Compound, Case, Functional, Theoretical band gap Eg [eV]
Mg5Bi, "thin (10-10)-oriented layer, about 8 Å thick ({11-20} on the underlying hexagonal axes)", r²SCAN, 0.0